Compound	Functional	Mean distance to the nearest neighbour [Å]	Lattice constant a [Å]	Mean distance from the Zn site to its 6 nearest neighbours [Å]	experimental value
rock-salt ZnO	GGA-PBEsol	2.137	4.274	2.137	a = 4.28 Å (NaCl type)